Calculations on minyulite (KAl2(PO4)2F·4H2O) with r²SCAN+rVV10 yield a ferroelectric switching barrier (upper bound) of 567 meV/atom, a polar double-well depth (upper bound) of 147 meV/atom, an upper bound on the ideal switching field of 410 MV/cm and an energy of the nonpolar reference structure relative to the polar phase of 147 meV/atom.

With r²SCAN+U+rVV10, we obtain for CrSiF6·4H2O (space group #14) a root-mean-square displacement of silicon atoms along a at 298 K of 0.123 Å, a √⟨u_b²⟩ of Si at 298 K of 0.102 Å, a square root of the c-axis mean-square displacement (MSD) of Si at 298 K of 0.106 Å, a root-mean-square displacement of oxygen atoms along a at 298 K of 0.152 Å, a √⟨u_b²⟩ of O at 298 K of 0.125 Å and a square root of the c-axis mean-square displacement (MSD) of O at 298 K of 0.145 Å.